First-principles data

- rhombohedral GaAlMg$_{3}$O$_{6}$ (#160): BLYP mean atomic volume 11.6 A^3/atom